r²SCAN gives interfacial C_As in TiN(001)/In0.5Ga0.5As(001) (impurity sheet density 1.44×10¹⁴ cm⁻²) (remark: the Fermi level reaches a band edge; an idealized interface; this method failed its lab check on Si and Ge) a shift of the electron barrier (doped less clean) of 0.64 eV.
r2SCAN+rVV10 with HSE06 band edges gives ferroelectric orthorhombic ZrO2(210)/FeAs2(010) a valence offset (film less substrate) of -2.02 eV and a conduction offset (film less substrate) of 2.15 eV.
r2SCAN+rVV10 predicts that WSe2(0001) grown on InI(010) has a work of separation of 0.31 J/m², a shortest distance across of 3.44 Å and an interface dipole of 0.06 eV.
r2SCAN with HSE06 band edges gives AlGaAs2(110) covered by K (remark: this method failed a lab check: a barrier's change between two contacts on one III–V crystal; this method failed a lab check: a barrier's change between two nitrides or other such compounds on Si or Ge) an electron barrier of 0.78 eV and a hole barrier of 0.96 eV.
r2SCAN+rVV10 gives W2C(010) grown on ferroelectric orthorhombic ZrO2(110) a shortest distance across of 2.02 Å and an interface dipole of 1.95 eV.
r2SCAN+rVV10 with HSE06 band edges predicts that a film of ScSb(100) on RuSb2(101) (remark: this method failed a lab check: a barrier's change between two metals on one substrate) has an electron barrier of 0.15 eV and a hole barrier of 0.37 eV.
r²SCAN gives HfPd3 on In2AsP(001) an interface energy of 0.97 J/m².
r2SCAN with HSE06 band edges gives crystalline MoNi on amorphous HfSiO4 (remark: a learned potential made the glass; doubtful) a hole barrier of 4.209 eV.
r2SCAN+rVV10 predicts that Mo2GaC(10-10) grown on LuPO4(100) has a shortest distance across of 2.28 Å and an interface dipole of 0.07 eV.
HSE06 predicts that interstitial H at the CoSi2(001)/Si0.5Ge0.5(001) interface (impurity sheet density 1.62×10¹⁴ cm⁻²) (remark: a nearly equal site gives another shift; the contact is strongly strained; an idealized interface; the same calculation in r2SCAN failed its lab check) has a segregation energy (from the interior of Si0.5Ge0.5) of -1.19 eV, a segregation energy (from the interior of CoSi2) of 0.28 eV and a partition energy (inside CoSi2 less inside Si0.5Ge0.5) of -1.47 eV.
r2SCAN+rVV10 with HSE06 band edges predicts that CuBr(100)/AlAs(100), coincidence cell 2 (remark: not checked against measurements) has a valence offset (film less substrate) of 0.34 eV and a conduction offset (film less substrate) of 0.55 eV.
r2SCAN+rVV10 gives Ti5Si4(001) grown on MgCu2(100) a work of separation of 3.34 J/m², a shortest distance across of 2.31 Å and a contact potential of -0.64 eV.
r²SCAN gives Al in place of Si at the interface of C54-TiSi2(311) on Si(111) (1.3×10¹⁴ per cm²) (remark: an idealized interface; this method failed its lab check) a shift of the electron barrier (doped less clean) of 0.11 eV.
r²SCAN gives the largely disordered PbY/a-Al2O3 interface, with 2 O/nm² at the interface (remark: a learned potential made the glass; this method failed its lab check) an effective work function of 3.673 eV.
HSE06 predicts that C49-TiSi2(131)/Si(111):H_i (interface site) (impurity sheet density 1.3×10¹⁴ cm⁻²) (remark: an idealized interface; the same calculation in r2SCAN failed its lab check) has an energy relative to the main interface site (as an interstitial, in the interior of Si) of 1.78 eV, an energy relative to the main interface site (as an interstitial, in the interface) of 0.00 eV and an energy relative to the main interface site (as an interstitial, in the interior of C49-TiSi2) of 1.24 eV.
r²SCAN gives the MoSi3/a-HfO2 interface (remark: a learned potential made the glass; this method failed a lab check: effective work function on HfO₂) an effective work function of 3.831 eV.
r2SCAN+rVV10 predicts that a two-layer NbFeTe3 slab (remark: this method failed a lab check: work of separation) has a work of separation of 0.338 J/m².
r2SCAN+rVV10 gives the YAlO3(001)/Ti(0001) interface a spacing of 1.56 Å.
dielectric-dependent PBE0 predicts that Si covered by a-Ga2O3 (remark: a learned potential made the glass; this method failed its lab check) has a computed insulator gap of 4.686 eV.
r2SCAN+rVV10 predicts that SrCaGe(001) grown on SrSi6N8(010) has a work of separation of 1.59 J/m², a shortest distance across of 2.44 Å and an interface dipole of -1.50 eV.
r2SCAN+rVV10 gives Bi(01-12)/single-layer PbI2 a unrelaxed work of separation of 0.226 J/m², a work function of the contact of 4.170 eV and a change of vacuum level on adding the sheet of -0.097 eV.
r2SCAN+rVV10 with HSE06 band edges gives a film of WN(0001) on La2SiO5(100) (remark: this method failed a lab check: a barrier's change between two metals on one substrate) an electron barrier of 2.10 eV and a hole barrier of 4.14 eV.
r2SCAN+rVV10 with HSE06 band edges gives Pbca HfO2(010) on P21 HfZrO4(001) [ferroelectric hafnia (100)] a valence offset (film less substrate) of -0.24 eV and a conduction offset (film less substrate) of 0.05 eV.
r2SCAN+rVV10 predicts that MoN(11-20) grown on MgTiO3(01-12) has a shortest distance across of 1.93 Å and an interface dipole of 0.94 eV.
r²SCAN gives In incorporated on Ge or Si sites at the boundary between the Si0.75Ge0.25 layer and the underlying Si(001) (impurity sheet density 1.69×10¹⁴ cm⁻²) (remark: the alloy is an ordered stand-in) an energy relative to the main interface site (in place of Ge, in the second atomic layer of Si0.75Ge0.25) of 0.05 eV, an energy relative to the main interface site (in place of Si, in the second atomic layer of Si0.75Ge0.25) of 0.00 eV and an energy relative to the main interface site (in place of Si, in the interior of Si0.75Ge0.25) of -0.05 eV.
r²SCAN gives In in place of Ge or Si at the interface of SiO2 on Si0.75Ge0.25(001) (0.83×10¹⁴ per cm²) (remark: includes band bending; an idealized interface; this method failed its lab check) a potential step from the dopant (rise of SiO2's bands against Si0.75Ge0.25's) of 0.23 eV.
r2SCAN+rVV10 predicts that the BeAl2O4(100)/Pd(111) interface (remark: this method failed a lab check: a work of adhesion's change between two substrates) has a work of separation of 1.60 J/m², a work of adhesion (at most twice the metal's surface energy) of 1.60 J/m² and a contact angle of 99 degrees.
r2SCAN+rVV10 with HSE06 band edges gives a film of tetragonal MoO2(101) on Na3P(0001) (remark: this method failed a lab check: a barrier's change between two metals on one substrate) an electron barrier of -0.16 eV and a hole barrier of 1.31 eV.
r2SCAN+rVV10 predicts that Ta(110)/single-layer phosphorene (remark: the sheet didn't stay whole) has a unrelaxed work of separation of 5.313 J/m², a spacing of 1.752 Å, a work function of the contact of 4.995 eV and a change of vacuum level on adding the sheet of -1.154 eV.
a dielectric-dependent hybrid + spin-orbit coupling gives the β-(Al0.375Ga0.625)2O3/β-Ga2O3 heterojunction, coherently strained to (−201)-oriented β-Ga2O3 (remark: this method failed a lab check: barrier for holes) a hole barrier from the first layer into the second of -0.087 eV.
HSE06 + spin-orbit coupling gives the In0.1875Al0.375Ga0.4375N/GaN heterojunction, coherently strained to (10−10)-oriented GaN (remark: this method failed a lab check: barrier for holes) a hole barrier from the first layer into the second of -0.100 eV.
r2SCAN+rVV10 gives Ba2OTe(001) grown on Ca2GeO4(100) a work of separation of 0.71 J/m², a shortest distance across of 2.76 Å and an interface dipole of 1.37 eV.